Formula; Case; Functional; Remark; O 1s binding energy shift in the initial-state approximation, relative to the O mean in the pristine film [eV]; Initial-state oxygen 1s core-electron binding energy minus that of the same atom without the defect [eV]
amorphous oxide of In and Zn in the atomic ratio 1:3; "O atom (neighbours Zn at 1.92 Å (which has 3 O), Zn at 2.01 Å (4 O), Zn at 2.05 Å (4 O), Zn at 2.07 Å (6 O); 2.24 Å from the defect) at an O vacancy with one H 3.2 Å away (charge -1; as H on metal; the missing O was bonded to 4 Zn; the metals nearest to the vacant site are Zn at 1.5 Å, Zn at 1.6 Å, Zn at 2.0 Å, Zn at 2.7 Å and Zn at 3.2 Å)"; r2SCAN; "not checked against measurements; a learned potential made the glass; it may ionize in a larger cell; metals trap two of the electrons, and in HSE06 such forms are almost never as stable as charge +1; without the cell's charged background, about 0.2 eV higher per unit of positive charge; with the core hole its sign may differ"; -0.50; -0.60
amorphous oxide with a metal composition of In:Ga:Zn = 2:1:2; "O atom (bonded to 1 In, 1 Ga and 1 Zn; 3.17 Å from the defect) at interstitial H (charge +1; as a hydroxyl; nearest metals Zn at 2.4 Å, Zn at 2.5 Å, Zn at 2.5 Å, In at 2.6 Å and In at 3.0 Å)"; r2SCAN; "not checked against measurements; a learned potential made the glass; includes a lasting rearrangement of the glass; without the cell's charged background, about 0.2 eV higher per unit of positive charge; with the core hole its sign may differ"; -0.62; -0.43